Calculated properties

Li8Bi2PdO10 (C2/m)
functional: DFT-r2SCAN
electron mass (along b): 0.79 m_e
electron mass (at 18° from a): 0.95 m_e
electron mass (at 18° from the normal to the ab plane): 1.4 m_e